According to RPBE ΔSCF on r2SCAN+rVV10 geometries, a surface Ti atom (bonded to 5 N, and to O of the adsorbate; level with the adsorbate-free surface's top heavy atom; one of 3 alike) beside the adsorbed product of the step Ti(OiPr)4 → Ti(OiPr)3* + OiPr* on bare TiN(100) surface (surface coverage 0.86 nm⁻²) (remark: its lab check passed, but had no case like this; not fully relaxed in its magnetic state; its calibration, in a metal, may not carry over; the product may have lower forms) has a Ti 2p3/2 BE (vs. EF, one-point calibration to experiment) of 454.96 eV.
At the r2SCAN ΔSCF on r2SCAN+rVV10 geometries level, a Ti atom (bonded to 4 F, and to O of the surface) of intact adsorbed TiF4 on TMS-functionalized α-cristobalite SiO2(101) with 2.4 O-TMS and 2.4 OH per nm² (surface coverage 0.61 nm⁻²) (remark: its lab check passed, but had no case like this; one of several forms of this termination; its calibration, in a metal, may not carry over; less sure, as electrons probably drifted into a level that the hole pulls down; functionals disagree widely; less sure for a transition metal in a compound) shows a Ti 2p3/2 core-level binding energy (CLBE, from the surface's pre-adsorption vacuum level, aligned to one measured peak) of 464.64 eV.
At the LAK ΔSCF on r2SCAN geometries level, an added Ti atom (bonded to 3 O at 1.88 to 2.04 Å and 2 Mo at 2.59 to 3.51 Å; 2.5 Å into the amorphous SiO2 from the electrode's outer plane) at Ti on Si's site (2.5 Å into the amorphous SiO2 from the electrode's outer plane) in a stack of amorphous SiO2 sandwiched between Mo(110) electrodes with 1.8 additional O atoms/nm² (remark: atoms' shifts narrowly missed their lab check; one small model of the interface; the stack has a lower, rebuilt form; includes a wider rearrangement of the stack; a final state screened by an electron from the metal, up to 1 eV under the poorly screened one; the oxide's binding energies are probably too high) shows a Fermi-level-referenced Ti 2p3/2 binding energy (calibrated with one measured line) of 455.32 eV.
According to LAK ΔSCF on r2SCAN geometries, a Ti atom (bonded to 5 N at 1.98 to 2.17 Å and 1 F at 2.03 Å; bonded to the added F; in the electrode's outer plane) at interstitial F (1.7 Å into the amorphous HfO2 from the electrode's outer plane) in a stack of amorphous HfO2 between TiN(001) electrodes (remark: atoms' shifts narrowly missed their lab check; one small model of the interface; the stack has a lower, rebuilt form; includes a wider rearrangement of the stack; atoms move off their sites) has a Fermi-level-referenced Ti 2p3/2 binding energy (calibrated with one measured line) of 454.97 eV and a shift in the titanium 2p binding energy from its average in the interior of the electrode in the structure without the defect of -0.08 eV.
At the HSE06 ΔSCF on r2SCAN+rVV10 geometries level, a surface Ti atom (bonded to 5 O, and to N of the adsorbate; 1.6 Å below the adsorbate-free surface's top heavy atom) beside intact adsorbed benzotriazole on surface-hydroxylated anatase TiO2(001) (4.7 OH_t/nm²) (surface coverage 0.78 nm⁻²) (remark: its lab check passed, but had no case like this; the real surface's full reconstruction is left out; its calibration, in a metal, may not carry over; less sure for a transition metal in a compound) shows a Ti 2p3/2 core-level binding energy (CLBE, from the surface's pre-adsorption vacuum level, aligned to one measured peak) of 463.78 eV.